zircon-type ZrSiO<sub>4</sub>, B dopant on a Zr site by r²SCAN with HSE06 band edges (remark: a further charge may be stable; this method missed its lab check) -> most positive stable charge 3 e, q<sub>min</sub> (lowest stable charge state) -1 e
Al2 As1 Sb1 [P-4m2], Mn dopant on an Al site, ordered alloy by r²SCAN+rVV10 with HSE06 band edges (remark: this method missed its lab check) -> most positive stable charge 0.00 e, q<sub>min</sub> (lowest stable charge state) -1 e
ferroelectric lithium metatantalate, Ce dopant on a Ta site by DFT-HSE06 (remark: not checked against measurements) -> most positive stable charge 3 e, q<sub>min</sub> (lowest stable charge state) -2 e
ceria (cerium(IV) oxide), Se dopant on an O site by DD-RSH-CAM (remark: a further charge may be stable) -> most positive stable charge 6 e, q<sub>min</sub> (lowest stable charge state) 0.00 e
sphalerite-type cadmium(II) telluride, P dopant on a Te site by r²SCAN+rVV10 with HSE06 band edges (remark: this method missed its lab check) -> most positive stable charge 0.00 e, q<sub>min</sub> (lowest stable charge state) -1 e
YAl3N4 [Cm], Pb on Al's site, an ordered alloy, on the 2a site with 4 N neighbours at a mean 1.96 Å by r²SCAN with HSE06 band edges (remark: this method missed its lab check) -> most positive stable charge 1 e
Al3 In1 P4 [P-43m], Ni interstitial, ordered alloy by DD-RSH-CAM (remark: a lower state may be missing; a further charge may be stable; this method missed its lab check) -> most positive stable charge 2 e, q<sub>min</sub> (lowest stable charge state) 0.00 e
1T-HfS2 [P-3m1], interstitial N by r²SCAN+rVV10 with HSE06 band edges (remark: a lower state may be missing) -> most positive stable charge 1 e, q<sub>min</sub> (lowest stable charge state) -1 e
Al3 As4 In1 [P-43m], C dopant on an In site, ordered alloy by r²SCAN with HSE06 band edges (remark: this method missed its lab check) -> most positive stable charge 1 e, q<sub>min</sub> (lowest stable charge state) -1 e
rhombohedral bismuth triselenide [R-3m], Br dopant on a Se site, Wyckoff position 6c, coordinated by 3 Bi at an average distance of 2.85 Å by r²SCAN+rVV10 with HSE06 band edges (remark: a further charge may be stable; this method missed its lab check) -> most positive stable charge 1 e, q<sub>min</sub> (lowest stable charge state) 0.00 e
zinc-blende InSb [F-43m], Pt on In's site by DD-RSH-CAM (remark: this method missed its lab check) -> most positive stable charge 1 e
Cd1 Mg3 Te4 [P-43m], B interstitial, ordered alloy by DFT-HSE06 (remark: a lower state may be missing; a further charge may be stable; this method missed its lab check) -> most positive stable charge 3 e, q<sub>min</sub> (lowest stable charge state) -1 e
rhombohedral BaTiO3 [R3m], vanadium (V, which isn't a vacancy) on Ti's site by DFT-HSE06 (remark: this method missed its lab check) -> most positive stable charge 1 e
anosovite-type tritantalum pentanitride, Pd interstitial by r²SCAN with HSE06 band edges (remark: a lower state may be missing; a further charge may be stable) -> most positive stable charge 2 e, q<sub>min</sub> (lowest stable charge state) 0.00 e
dicopper oxide [Pn-3m], Pd interstitial by r²SCAN with HSE06 band edges (remark: a lower state may be missing; a further charge may be stable) -> most positive stable charge 0.00 e, q<sub>min</sub> (lowest stable charge state) -1 e
rhombohedral perovskite lanthanum aluminum oxide, Ga dopant on a La site by DFT-HSE06 (remark: the carriers may be the host's own; a charge may not be stable) -> most positive stable charge 2 e